Simulation summary

* LiYCu₂P₂ [P-3m1]: r²SCAN mean Bader charge (Li) 0.86 e, mean Bader charge (Y) 1.80 e, mean Bader charge (Cu) 0.04 e, mean Bader charge (P) -1.37 e
* Sr2PdAuN [P4/mmm]: r²SCAN mean Bader charge (Sr) 1.41 e, mean Bader charge (Pd) -0.22 e, mean Bader charge (Au) -1.20 e, mean Bader charge (N) -1.41 e
* SbO₂F [Cc]: r²SCAN mean Bader charge (Sb) 3.19 e, mean Bader charge (O) -1.22 e, mean Bader charge (F) -0.74 e
* CsYbCoS₃ [Cmcm]: r2SCAN+rVV10 mean Bader charge (Cs) 0.82 e, mean Bader charge (Yb) 1.80 e, mean Bader charge (Co) 0.85 e, mean Bader charge (S) -1.16 e
* Ag5Au3 [Cmmm]: r²SCAN mean Bader charge (Ag) 0.16 e, mean Bader charge (Au) -0.27 e
* Ca₂PdSn₆ [Amm2]: r²SCAN mean Bader charge (Ca) 1.40 e, mean Bader charge (Pd) -1.01 e, mean Bader charge (Sn) -0.30 e
* K₂Fe(PO₄)₂ [P-3]: r2SCAN+U mean Bader charge (K) 0.88 e, mean Bader charge (Fe) 2.10 e, mean Bader charge (P) 3.87 e, mean Bader charge (O) -1.45 e
* C₁₂H₁₀N₄O₃ [P-1]: r2SCAN+rVV10 mean Bader charge (C) 0.35 e, mean Bader charge (H) 0.17 e, mean Bader charge (O) -0.76 e, mean Bader charge (N) -0.92 e